{"compound": "(001) facet of monoclinic-phase HfO2, fluorinated to 7.6 bridging F per nm²", "system": "B atom (bonded to 4 H and B; 1.8 Å above the adsorbate-free surface's top heavy atom) of intact adsorbed B2H6, adsorbate coverage of 0.95 per nm²", "method": "r²SCAN+rVV10", "remark": "one of several forms of this termination; the surface is metastable, as it has a lower form; at best metastable, as a reacted form is lower", "shortest B-H bond distance [Å]": 1.18, "maximum bond distance r_max(B–H) [Å]": 1.31, "B–B bond length [Å]": 1.73}